DFT results

r2SCAN meta-GGA run on Hf6RhAs2 [P-62m] finished: magnetic moment = 0.00 μB per atom
r²SCAN+rVV10 run on AlMo₂C MAX phase finished: magnetic moment = 0.00 μB per atom
r2SCAN meta-GGA run on cubic indium zirconium fluoride InZrF₆ [#225] finished: magnetic moment = 0.00 μB per atom
r²SCAN+rVV10 run on beta-NaC₂N₃ finished: magnetic moment = 0.00 μB per atom
r²SCAN+rVV10 run on tetragonal CsRb₂AuN₆ [#125] finished: magnetic moment = 0.00 μB per atom
r2SCAN meta-GGA run on tetragonal titanium vanadium nitride Ti₂VN₃ [#139] finished: magnetic moment = 0.00 μB per atom
r2SCAN meta-GGA run on rhombohedral scandium nickel aluminum silicide ScNiAl₅Si₃ [#160] finished: magnetic moment = 0.00 μB per atom
r2SCAN meta-GGA run on rhombohedral calcium gallium nitride CaGa₄N₄ [#166] finished: magnetic moment = 0.00 μB per atom
DFT (PBE) run on V3Ga2B4 [P-3m1] finished: magnetic moment = 0.00 μB per atom
r2SCAN meta-GGA run on tetragonal potassium thallium bromide KTlBr₂ [#123] finished: magnetic moment = 0.00 μB per atom
r2SCAN meta-GGA run on monoclinic AlSi₂P₅ [#8] finished: magnetic moment = 0.00 μB per atom
r²SCAN+rVV10 run on tetragonal Mg₃PoSe₂ [#119] finished: magnetic moment = 0.00 μB per atom
r²SCAN+D4 run on triclinic ICl₃ [#2] finished: magnetic moment = 0.00 μB per atom
r²SCAN+rVV10 run on MnCuSb [F-43m] finished: magnetic moment = 0.00 μB per atom
r²SCAN+rVV10 run on RbNi2P2 [I4/mmm] finished: magnetic moment = 0.00 μB per atom
r2SCAN meta-GGA run on tetragonal cerium ruthenium copper phosphide CeRuCuP₂ [#129] finished: magnetic moment = 0.19 μB per atom
r2SCAN meta-GGA run on NiSb2 [I4/mcm] finished: magnetic moment = 0.00 μB per atom
r2SCAN meta-GGA run on tetragonal Zr-Mn-Os compound Zr₃MnOs₂ [#123] (remark: the magnetic order is undecided) finished: magnetic moment = 0.36 μB per atom
r2SCAN meta-GGA run on RbCd2Tl2 [I4/mmm] finished: magnetic moment = 0.00 μB per atom
DFT (PBE) run on monoclinic Y-Cu-Be compound Y₂Cu₅Be₁₂ [#8] finished: magnetic moment = 0.00 μB per atom
HSE06 hybrid DFT run on FePdOCl3 [P21/m] finished: magnetic moment = 0.00 μB per atom
r2SCAN meta-GGA run on tetragonal Mn-Co-Rh-Ir compound MnCoRhIr [#123] finished: magnetic moment = 0.10 μB per atom
r²SCAN+rVV10 run on BaPt2O3 [Cmmm] finished: magnetic moment = 0.00 μB per atom
DFT (PBE) run on hexagonal praseodymium ruthenium silicide PrRu₃Si₂ [#191] (remark: 4f moments left out) finished: magnetic moment = 0.00 μB per atom